Computed values

Task: estimate the r2SCAN result for V_Al–V_O in alpha-aluminium oxide (q = -1) (remark: such values missed their lab check, which had only other elements).
Answer: Al 2p initial-state CLS (binding-energy scale, perfect-crystal reference) of one atom at a distance of 2.3 Å from the defect centre -0.23 eV, Al 2p initial-state CLS (binding-energy scale, perfect-crystal reference) of one atom at a distance of 2.7 Å from the defect centre 0.17 eV, Al 2p initial-state CLS (binding-energy scale, perfect-crystal reference) of one atom at a distance of 2.8 Å from the defect centre 0.14 eV, Al 2p initial-state CLS (binding-energy scale, perfect-crystal reference) of one atom at a distance of 2.9 Å from the defect centre -0.91 eV, Al 2p initial-state CLS (binding-energy scale, perfect-crystal reference) of one atom at a distance of 3.0 Å from the defect centre -1.18 eV and Al 2p initial-state CLS (binding-energy scale, perfect-crystal reference) of one atom at a distance of 3.4 Å from the defect centre -1.02 eV

Q: What does HSE06 (relaxed in HSE06) give for substitutional N on the O site in amorphous In-Zn-O (In:Zn = 2:1) (fourfold O site in the pristine host, with Zn at 2.09 Å and In at 2.15, 2.17 and 2.21 Å) (remark: a learned potential made the glass; not checked against measurements, and a related check on crystals missed; one site in one model; the glass itself moved as HSE06 relaxed it)?
A: The effective correlation energy U is -0.32 eV.

Q: What does r2SCAN give for tetragonal P42/nmc ZrO2 with Sr substituting 6.25% of the cation sites and charge-compensating vacancies on 3.12% of the O sites (epitaxial constraint: polar phase (111), biaxial strain 0%, orientation of lowest energy for this phase, 1 SQS, Zr30Sr2O62) (remark: not checked against measurements)?
A: The pseudocubic short-axis length is 5.113 Å, the intermediate pseudocubic lattice parameter is 5.145 Å and the longest pseudocubic lattice constant is 5.221 Å.

Task: estimate the PBE0-D3(BJ)/SMD//B3LYP-D4 result for Si-N bond breaking by 2 HF (aqueous, Si3N4 cluster model Si(NH2)2(OH)-NHSiH3) (3 extra explicit H2O, [preassociated etchant] = 1 M, associative mechanism) (remark: this method missed its lab check; in ωB97M-V/SMD it lies below a neighboring minimum, so is no barrier from that side).
Answer: free energy of the H-transfer transition state TS4 relative to the isolated reactants at 25 °C -65.4 kJ mol⁻¹

Q: What does r²SCAN+rVV10 give for the reaction H* + H* → H2(g) (recombinative desorption) at the two atoms of one dimer (Si-H and Si-H) on otherwise bare Si(001)-2×1 with one Sn atom in the nearest like top site that isn't bonded to the site (2.36 nm² surface cell) (remark: this method missed its lab check on barriers)?
A: The activation energy is 2.45 eV and the barrier for the back reaction of the adsorbed products is 0.49 eV.

Q: What does RPBE on r²SCAN geometries give for the recoil ejection of O from the surface of initially bare W(110), then modified (added O: 7.1 per nm²) (kick along the outward normal to the O atom, which has 3 O-W bonds to the surface and is outermost, 0.85 nm² cell at 0 K) (remark: the same calculation in r2SCAN missed its lab check on differences between elements' cohesive energies)?
A: The energy to remove a neutral O atom to infinity without relaxation is 6.82 eV.

Task: estimate the r²SCAN+rVV10 result for an In atom (bonded to 3 C, and to O of the surface) of intact adsorbed InMe3 on α-cristobalite SiO2(101) surface with 4.9 single silanol groups per nm² (adsorbate coverage of 0.61 per nm²).
Answer: shortest In–C bond 2.17 Å, maximum In–C bond length 2.19 Å, In–O(surf) bond length 2.46 Å and height h above the top non-H atom of the adsorbate-free slab 1.8 Å

Q: What does B2GP-PLYP-D3(BJ)//ωB97X-D3(BJ) give for the gas-phase ion-pair formation e⁻ + Hf(SiMe3)(OMe)3 → Hf(OMe)3⁺ + SiMe3⁻ + e⁻ (remark: not checked against measurements)?
A: The thermodynamic threshold energy at 0 K is 8.00 eV.

Q: What does LAK on r²SCAN geometries give for an O atom (bonded to 1 In, 1 Ga and 1 Zn at 1.86 to 2.12 Å) in amorphous In-Ga-Zn-O (In:Ga:Zn = 1:3:2) (pristine structure from quench run 4) (remark: such values missed their lab check; a learned potential made the glass; the sign means little, as η is near 1)?
A: The nuclear quadrupole coupling constant C_Q of ¹⁷O is 5.44 MHz.

Q: What does r2SCAN give for H impurity at the Σ9 (114)[1-10] symmetric tilt grain boundary in face-centered cubic Ir (most stable interstitial site, solute coverage of 1 atom per 1.25 nm²) (remark: this method missed its lab check)?
A: The solute trapping energy relative to an interstitial site in bulk Ir, negative if trapped is -0.80 eV.

Q: What does optB88-vdW//rev-vdW-DF2 give for the splitting of surface-bound SiH4 into adsorbed SiH3 and one hydrogen adatom on the silicon-terminated (111) face of C54-structure TiSi2 precovered with 8.8 extra silicon atoms per square nanometer (surface cell area 1.36 nm²) (remark: the same calculation in rev-vdW-DF2 missed its lab check on clean surfaces' barriers)?
A: The activation energy from the adsorbed reactant is 1.01 eV, the reverse barrier referenced to the products adsorbed separately is 1.48 eV and the transition-state level on the energy profile, with the gas-phase reactant as zero is 0.73 eV.

Task: estimate the r²SCAN+rVV10 on r²SCAN geometries result for La interstitial in hydrogenated amorphous silicon nitride (a-SiN:H, 20 at.% H) (EF at midgap) (remark: not checked against measurements; the glass is a bond-switching model; the guest binds to a flaw of the glass in some cells).
Answer: equilibrium charge state 1 e